Ni₂PtCu₄Al₃ [P3m1, No. 156] by PBEsol → volume 14 Å³ per atom